First-principles data

Task: estimate the CCSD(T)//PBE0-D3(BJ) result for the gas-phase reaction MoF5(OtBu) → MoF5 + OtBu (remark: not checked against measurements).
Answer: bond dissociation enthalpy (BDE) at 298 K 292.4 kJ/mol

Q: What does r2SCAN+rVV10 give for polar o-Hf₀.₅Zr₀.₅O₂ with 6.25% of the cations replaced by Gd and 1.56% of the O sites left vacant as compensation (epitaxial constraint: polar phase (111), biaxial strain -3%, orientation of lowest energy for this phase, 1 SQS, Hf₁₅Zr₁₅Gd₂O₆₃) (remark: not checked against measurements)?
A: The pseudocubic lattice parameter, shortest axis is 5.022 Å, the median of the three pseudocubic lattice parameters is 5.056 Å and the pseudocubic long-axis length is 5.195 Å.

Q: What does transition-state theory on r2SCAN+rVV10 give for the reaction O-H* + Hf(MeCp)2Me2 → O-Hf(MeCp)2Me* + CH4 (Hf(MeCp)2Me2 = dimethylbis(methylcyclopentadienyl)hafnium) at a full inhibitor layer of aniline (bound by aniline + OH* → C6H6N* + H2O; 4.2 per nm²), less one molecule per cell, on amorphous HfO₂ surface with an OH density of 6.7 nm⁻² (1.19 nm² supercell, gas pressure 10 Pa) (remark: not checked against measurements; a surface atom is drawn up, over an unknown barrier; an unconfirmed saddle; one patch of a glass that a learned potential made; with estimated vibrations)?
A: The lg(r_net / s⁻¹) per site, competing pathways excluded, T = 150 °C is -19.7, the lg(r_net / s⁻¹) per site, competing pathways excluded, T = 250 °C is -16.5 and the lg(r_net / s⁻¹) per site, competing pathways excluded, T = 350 °C is -14.4.

Task: estimate the rev-vdW-DF2 with HSE06 band edges result for carbon incorporated on the nitrogen sublattice in h-BN [P6₃/mmc] (chemical potentials referenced to the elemental phases) (remark: not checked against measurements).
Answer: energy of defect formation with the Fermi level at the gap centre 4.00 eV and equilibrium charge state for a mid-gap Fermi level -1 e

Q: What does B3LYP-D4/C-PCM give for the first intermediate of Si-N bond cleavage by H₂SO₄ in the silicon nitride cluster model SiF₃-NHSiH₃ in water (3 further explicit waters, etchant at 1 mol/L, its parts already together, associative path; at this point: adduct)?
A: The Si–N distance to the leaving group is 1.700 Å, the d(Si–O) of the new bond is 1.909 Å and the angle of the new bond relative to the bond to the leaving group is 86 deg.

Q: What does scalar-relativistic r2SCAN give for a neutral Na atom interacting with a neutral Cd atom in vacuum (lowest-lying electronic state obtained)?
A: The energy of the HOMO with the atoms 0.5 Å apart is -4.99 eV, the energy of the HOMO with the atoms 0.6 Å apart is -5.16 eV, the energy of the HOMO with the atoms 0.7 Å apart is -4.31 eV, the energy of the HOMO with the atoms 0.8 Å apart is -4.25 eV, the energy of the HOMO with the atoms 0.9 Å apart is -4.13 eV and the energy of the HOMO with the atoms 1 Å apart is -4.05 eV.

Task: estimate the LDA result for wurtzite-phase AlN in which 2.08% vacancies on the cation sublattice are compensated by 2.08% vacancies on the nitrogen sublattice (fully relaxed Al₄₇N₄₇ supercell).
Answer: longitudinal sound velocity v33^D 10.51 km s⁻¹

Task: estimate the PBEsol ΔSCF on r2SCAN+rVV10 geometries result for a C atom (in C6H5CoO; bonded to H, 2 C and Co; one of 5 alike) of the adsorbed product of the step CoCp(CO)2 → Co(C5H5)(CO)* + CO* on clean Mo(110) surface (θ = 0.89 nm⁻²) (remark: its lab check passed, but had no case like this; the product may have lower forms).
Answer: BE(C 1s) relative to the Fermi edge with single-line experimental calibration 284.71 eV

Task: estimate the harmonic transition-state theory on RPBE//rev-vdW-DF2 result for the surface step MoCl₂* + H* ⟶ MoCl* + HCl* on tetragonal MoSi₂(112) terminated by Si.
Answer: log10 of the forward rate constant in site⁻¹ s⁻¹ at 200 °C and unit coverages -3.9, log10 of the forward rate constant in site⁻¹ s⁻¹ at 300 °C and unit coverages -0.8, log10 of the forward rate constant in site⁻¹ s⁻¹ at 400 °C and unit coverages 1.4 and log10 of the backward rate constant in site⁻¹ s⁻¹ at 300 °C and unit coverages 9.1

Q: What does RPBE//rev-vdW-DF2 give for the reaction CHCCC* → CHC* + C2* on Ru(0001) (remark: not checked against measurements)?
A: The surface reaction energy ΔE, each adsorbate in its own cell is -0.18 eV.

Q: What does PBE0-D3(BJ)/SMD//B3LYP-D4 give for aqueous-phase scission of the germanium–sulfur bond in GeH₂(OH)-SGeH₃ (a molecular model for GeS₂) by the OH⁻ ion (1 M etchant, 3 more waters treated explicitly, associative channel) (remark: this method missed its lab check; the change with temperature is unreliable)?
A: The log10(k_Eyring/s⁻¹) per bond at 80 °C with 1 mol/L etchant is 4.2.

Task: estimate the r²SCAN result for a pair made of the hydrogen interstitial and carbon incorporated on the oxygen sublattice in cubic In₂O₃ (charge -1, C1 symmetry, local vibrational mode: the 4th highest of 4, a bend or wag of H across its bond to C).
Answer: mode frequency (harmonic) 667 cm-1 and vibrational frequency in the harmonic approximation with the defect's C labelled as ¹³C rather than ¹²C 663 cm-1

Q: What does transition-state theory on HSE06-D3(BJ)//r2SCAN+rVV10 give for the reaction O-[C3H9Si]* + Hf(NO3)4 → O-Hf(NO3)3* + [C3H9Si]NO3 at a full inhibitor layer of (dimethylamino)trimethylsilane (bound by SiMe3(NMe2) + H* → SiC3H9* + C2H7N; 2.8 per nm²), less one molecule per cell, on amorphous SiO₂ surface with an OH density of 4.1 nm⁻² (1.45 nm² supercell, gas pressure 10 Pa) (remark: not checked against measurements; one patch of a glass that a learned potential made; the slab has a lower form; with estimated vibrations)?
A: The log k (base 10, k in s⁻¹) for the surface reaction from the adsorbed state at 250 °C is -7.5.

Task: estimate the r2SCAN + a Boltzmann size-effect model result for V₃B₂ [P4/mbm] (J ⟂ [001] within the (100) surface plane, single crystal, Fuchs-Sondheimer-type diffuse surfaces with p = 0) (remark: not checked against measurements; its bulk resistivity comes from a calculation that missed its lab check).
Answer: resistivity of a 5 nm wide square wire at 295 K 57.3 uOhm cm, resistivity of a 10 nm wide square wire at 295 K 34.2 uOhm cm and resistivity of a 20 nm wide square wire at 295 K 22.6 uOhm cm

Task: estimate the RPBE result for niobium-vacancy-assisted migration of niobium-site tungsten in bcc Nb (path: the lowest for long-range travel) (remark: a rival form or path lies close; an unconfirmed saddle; the same calculation in PBEsol missed its lab check).
Answer: activation volume for migration (positive when the barrier increases with pressure) 0.1 Å3, biaxial strain sensitivity of the activation energy for migration, (110) plane, tension positive, signed minimum over orientations -53 meV/%, biaxial strain sensitivity of the activation energy for migration, (110) plane, tension positive, signed maximum over orientations 52 meV/% and strain derivative of the migration barrier for uniaxial stress along [100] (tensile strain positive) 0 meV/%

Task: estimate the PBEsol ΔSCF on r2SCAN geometries result for calcium incorporated on the aluminum sublattice in α-Al₂O₃ (charge -1, atom: Al with 6 O at 1.90 to 1.93 Å, 2.9 Å from the defect) (remark: such values missed their lab check, which had only other elements).
Answer: Al 2p core-level shift relative to the perfect crystal -0.59 eV

Q: What does r²SCAN give for B diffusion along the Σ5 (310)[001] symmetric tilt grain boundary in bcc W (remark: this method missed its lab check)?
A: The segregation energy from the W lattice interior, most stable bulk site as reference (negative = stable segregation) is -4.26 eV.

Task: estimate the PBE0-D3(BJ)//ωB97X-D3(BJ) result for the gas-phase dissociative ionization e⁻ + BCl3(OMe2) → BCl2(OMe2)⁺ + Cl + 2 e⁻ (remark: not checked against measurements).
Answer: thermochemical threshold at 0 K 10.13 eV

Q: What does r²SCAN give for a Zn atom (bonded to 4 O; 1.88 Å from the defect) at an O vacancy (charge +2; the missing O was bonded to 2 Ga and 1 Zn; nearest metals Zn at 1.9 Å, Ga at 2.1 Å, Ga at 2.7 Å, In at 3.6 Å and Ga at 3.8 Å) in InGaZnO₄ in the amorphous phase (remark: not checked against measurements; a learned potential made the glass; includes a lasting rearrangement of the glass; without the cell's charged background, about 0.2 eV higher per unit of positive charge; with the core hole its sign may differ)?
A: The initial-state chemical shift of the Zn 1s binding energy from its mean in the defect-free film is -0.12 eV and the initial-state zinc 1s core-electron binding energy minus that of the same atom without the defect is -0.47 eV.

Task: estimate the rev-vdW-DF2 result for *CH₃OH → *CH₂OH + *H over Ir(111) (remark: this method missed its lab check).
Answer: reaction barrier measured from the adsorbed reactant 0.72 eV and saddle-point energy with respect to the gaseous reactant 0.02 eV

Task: estimate the RPBE//rev-vdW-DF2 result for H loss from adsorbed MoO(NH₂)Cl to give MoO(NH)Cl* and H* on β-Mo₂N(001) with Mo/N termination.
Answer: reaction barrier measured from the adsorbed reactant 1.38 eV

Q: What does r²SCAN give for a Ga atom (bonded to 5 O; 3.09 Å from the defect) at an O vacancy (charge 0; the missing O was bonded to 1 In, 1 Ga and 1 Zn; nearest metals Ga at 1.4 Å, Zn at 1.6 Å, In at 2.4 Å, Ga at 3.1 Å and In at 3.4 Å) in amorphous In-Ga-Zn oxide (In:Ga:Zn = 1:3:2) (remark: such values missed their lab check; a learned potential made the glass)?
A: The C_Q (e²qQ/h) of ⁷¹Ga is -12.3 MHz and the η (EFG) is 0.62.

Task: estimate the harmonic transition-state theory on optB88-vdW//rev-vdW-DF2 result for the reaction CH3N(CH)NH* → CH3N(CH)N* + H* on Pt(111) (remark: the same calculation in rev-vdW-DF2 missed its lab check on barriers).
Answer: log10 of the forward rate constant in s⁻¹ at 200 °C 5.3, log10 of the forward rate constant in s⁻¹ at 300 °C 6.7, log10 of the forward rate constant in s⁻¹ at 400 °C 7.7 and log10 of the backward rate constant in site⁻¹ s⁻¹ at 300 °C and unit coverages 7.3

Q: What does ωB97M-V//ωB97X-D3(BJ) give for the gas-phase dissociative ionization e⁻ + TiH(NHMe)3 → TiH(NHMe)2⁺ + NHMe + 2 e⁻ (remark: not checked against measurements)?
A: The thermochemical threshold at 0 K is 10.11 eV.